amorphous HfO2 with 6.7 OH per nm², reaction [C6H6N]* + HfI4 → I* + [C6H6N]HfI3 at a full inhibitor layer of aniline (bound by aniline + OH* → C6H6N* + H2O; 4.2 per nm²), less one molecule per cell,, 1.19 nm² cell, gas at 10 Pa
functional: transition-state theory on optB88-vdW//r2SCAN+rVV10
remark: not checked against measurements; from a constrained structure, not a true saddle; one patch of a glass that a learned potential made; the constraint may raise the top; with estimated vibrations
Arrhenius activation energy of the reaction from the adsorbed state at 250 °C: 0.84 eV
decadic logarithm of the rate coefficient in s⁻¹ for reaction out of the adsorbed state at 250 °C: 4.2
log10 of the reactive sticking coefficient at 250 °C: -6.3

bare Ru(0001), reaction Ru(EtCp)2 → C14H17Ru* + H* (by C-H scission; Ru(EtCp)2 = bis(ethylcyclopentadienyl)ruthenium) at a full inhibitor layer of ethanol (bound by EtOH → C2H5O* + ½ H2; 5.7 per nm²), less one molecule per cell,, 1.57 nm² cell, gas at 10 Pa
functional: transition-state theory on rev-vdW-DF2//r2SCAN+rVV10
remark: not checked against measurements; an unconfirmed saddle; the inhibitors move aside, over an unknown barrier; with estimated vibrations
Arrhenius activation energy of the reaction from the adsorbed state at 250 °C: 0.83 eV
decadic logarithm of the rate coefficient in s⁻¹ for reaction out of the adsorbed state at 250 °C: 4.9
common logarithm of the rate coefficient for the reverse process (per second) at 250 °C: 9.8
log10 of the reactive sticking coefficient at 250 °C: -8.6

amorphous Si3N4, surface groups: 4.3 NH2/nm² + 4.3 NH/nm², reaction N-H* + MoO2Cl2 → N-MoO2Cl* + HCl at a full inhibitor layer of CF3COOH (bound by CF3COOH + NH2* → C2O2F3* + NH3; 3.4 per nm²), less one molecule per cell,, cell footprint 1.16 nm², gas pressure set to 10 Pa
functional: transition-state theory on optB88-vdW//r2SCAN+rVV10
remark: not checked against measurements; its edge-sharing tetrahedra may be unusually reactive; one patch of a glass that a learned potential made; the slab has a lower form; with estimated vibrations
Arrhenius activation energy of the reaction from the adsorbed state at 400 °C: 1.14 eV
decadic logarithm of the rate coefficient in s⁻¹ for reaction out of the adsorbed state at 400 °C: 4.7
common logarithm of the rate coefficient for the reverse process (per second) at 400 °C: 12.7
log10 of the reactive sticking coefficient at 400 °C: -5.7

a-Al2O3 with a surface OH coverage of 7.2 per nm², reaction O-[C6H15Si]* + MoCl5 → O-MoCl4* + [C6H15Si]Cl at a full inhibitor layer of butyl(dimethylamino)dimethylsilane (bound by SiMe2(nBu)(NMe2) + H* → SiC6H15* + C2H7N; 2.7 per nm²), cell footprint 1.11 nm², gas pressure set to 10 Pa
functional: transition-state theory on r2SCAN+rVV10
remark: not checked against measurements; an unconfirmed saddle; one patch of a glass that a learned potential made; the slab has a lower form; with estimated vibrations
Arrhenius activation energy of the reaction from the adsorbed state at 400 °C: 1.80 eV
log10 of the forward prefactor in s⁻¹ at 400 °C, with the adsorbed state as the initial state: 10.3
decadic logarithm of the rate coefficient in s⁻¹ for reaction out of the adsorbed state at 400 °C: -3.2
common logarithm of the rate coefficient for the reverse process (per second) at 400 °C: 2.6
log10 of the reactive sticking coefficient at 400 °C: -16.0

methylated amorphous SiO2 with 2.8 × 10¹⁴ Si-CH3/cm² and 1.4 × 10¹⁴ OH/cm² (SiOCH model), reaction [C4H9O3P]H* + MoCl5 → [C4H9O3P]MoCl4* + HCl at a full inhibitor layer of butylphosphonic acid (bound by BuPO3H2 + OH* → PC4H10O3* + H2O; 0.7 per nm²), cell footprint 1.45 nm², gas pressure set to 10 Pa
functional: transition-state theory on rev-vdW-DF2//r2SCAN+rVV10
remark: not checked against measurements; one patch of a glass that a learned potential made; the slab may have a lower form; with estimated vibrations
Arrhenius activation energy of the reaction from the adsorbed state at 400 °C: 0.83 eV
decadic logarithm of the rate coefficient in s⁻¹ for reaction out of the adsorbed state at 400 °C: 7.0
log10 of the reactive sticking coefficient at 400 °C: -1.7

bare TiN(100), reaction [C6H6N]* + Ru(dmbd)(CO)3 → [C6H6N]Ru(dmbd)(CO)2* + CO (Ru(dmbd)(CO)3 = tricarbonyl(2,3-dimethylbutadiene)ruthenium) at a full inhibitor layer of aniline (bound by aniline → C6H6N* + ½ H2; 4.5 per nm²), less one molecule per cell,, 1.78 nm² cell, gas at 10 Pa
functional: transition-state theory on r2SCAN+rVV10
remark: not checked against measurements; an unconfirmed saddle; with estimated vibrations
Arrhenius activation energy of the reaction from the adsorbed state at 250 °C: 2.35 eV
log10 of the forward prefactor in s⁻¹ at 250 °C, with the adsorbed state as the initial state: 13.1
decadic logarithm of the rate coefficient in s⁻¹ for reaction out of the adsorbed state at 250 °C: -9.6
common logarithm of the rate coefficient for the reverse process (per second) at 250 °C: 2.9
log10 of the reactive sticking coefficient at 250 °C: -24.0

bare W(110), reaction MoCp2H2 → MoH(C5H5)2* + H* (MoCp2H2 = bis(cyclopentadienyl)dihydridomolybdenum), 1.13 nm² cell, gas at 10 Pa
functional: transition-state theory on r2SCAN+rVV10
remark: this method missed its lab check on sticking probabilities; the adsorbed molecule has a nearly broken bond
Arrhenius activation energy of the reaction from the adsorbed state at 250 °C: 0.38 eV
log10 of the forward prefactor in s⁻¹ at 250 °C, with the adsorbed state as the initial state: 13.7
decadic logarithm of the rate coefficient in s⁻¹ for reaction out of the adsorbed state at 250 °C: 10.0

clean copper (111) surface, reaction Ru(dmbd)(CO)3 → Ru(dmbd)(CO)2* + CO* (Ru(dmbd)(CO)3 = tricarbonyl(2,3-dimethylbutadiene)ruthenium) at a full inhibitor layer of ethanol (bound by EtOH → C2H5O* + ½ H2; 4.7 per nm²), cell footprint 1.48 nm², gas pressure set to 10 Pa
functional: transition-state theory on r2SCAN+rVV10
remark: not checked against measurements; from a constrained structure, not a true saddle; the inhibitors move aside, over an unknown barrier; with estimated vibrations
Arrhenius activation energy of the reaction from the adsorbed state at 250 °C: 1.08 eV
log10 of the forward prefactor in s⁻¹ at 250 °C, with the adsorbed state as the initial state: 11.1
decadic logarithm of the rate coefficient in s⁻¹ for reaction out of the adsorbed state at 250 °C: 0.7
common logarithm of the rate coefficient for the reverse process (per second) at 250 °C: 12.1
base-10 logarithm of the per-site forward rate in s⁻¹ at 250 °C, assuming no reverse reaction: -10.0

clean molybdenum (110) surface, reaction Mo(C6H6)2 → C12H11Mo* + H* (by C-H scission), cell footprint 1.12 nm², gas pressure set to 10 Pa
functional: transition-state theory on rev-vdW-DF2//r2SCAN+rVV10
remark: this method missed its lab check on sticking probabilities; crowded by its periodic images; the adsorbed molecule has a nearly broken bond
Arrhenius activation energy of the reaction from the adsorbed state at 250 °C: 1.01 eV
decadic logarithm of the rate coefficient in s⁻¹ for reaction out of the adsorbed state at 250 °C: 3.5

AlN(0001) slab in which three of every four top aluminum atoms carry NH2 and the fourth carries NH3, reaction N-H* + MoCp2H2 → N-MoH2(C5H5)* + CpH (MoCp2H2 = bis(cyclopentadienyl)dihydridomolybdenum), cell footprint 1.00 nm², gas pressure set to 10 Pa
functional: transition-state theory on rev-vdW-DF2//r2SCAN+rVV10
remark: this method missed its lab check on sticking probabilities; the polar slab has an unscreened field
Arrhenius activation energy of the reaction from the adsorbed state at 250 °C: 3.04 eV
decadic logarithm of the rate coefficient in s⁻¹ for reaction out of the adsorbed state at 250 °C: -16.7
log10 of the reactive sticking coefficient at 250 °C: -28.9

Si(100) (2×1) reconstructed surface with every dimer atom capped by one Cl, reaction Cl* + SiH3Cl → H* + SiH2Cl2, cell footprint 1.18 nm², gas pressure set to 10 Pa
functional: transition-state theory on r2SCAN+rVV10
remark: this method missed its lab check on sticking probabilities
Arrhenius activation energy of the reaction from the adsorbed state at 250 °C: 1.49 eV
log10 of the forward prefactor in s⁻¹ at 250 °C, with the adsorbed state as the initial state: 11.1
decadic logarithm of the rate coefficient in s⁻¹ for reaction out of the adsorbed state at 250 °C: -3.3
common logarithm of the rate coefficient for the reverse process (per second) at 250 °C: -4.4
log10 of the reactive sticking coefficient at 250 °C: -17.2

a-Ta2O5 with a surface OH coverage of 4.7 per nm², reaction O-H* + Hf(NMe2)4 → O-Hf(NMe2)3* + HNMe2 (Hf(NMe2)4 = tetrakis(dimethylamido)hafnium) at a full inhibitor layer of aniline (bound by aniline + OH* → C6H6N* + H2O; 3.9 per nm²), less one molecule per cell,, cell footprint 1.27 nm², gas pressure set to 10 Pa
functional: transition-state theory on ωB97M-V//r2SCAN+rVV10
remark: not checked against measurements; from a constrained structure, not a true saddle; one patch of a glass that a learned potential made; the slab has a lower form; the top may be a constrained point on the way into the layer; with estimated vibrations
Arrhenius activation energy of the reaction from the adsorbed state at 250 °C: 0.22 eV
decadic logarithm of the rate coefficient in s⁻¹ for reaction out of the adsorbed state at 250 °C: 6.4
common logarithm of the rate coefficient for the reverse process (per second) at 250 °C: 0.5
log10 of the reactive sticking coefficient at 250 °C: -5.4